Computed values

At the HSE06 level, cubic Nb2Ru6B (#225) (remark: doubtful: it includes the strain energy of another functional's geometry) shows a formation energy of -0.44 eV per atom.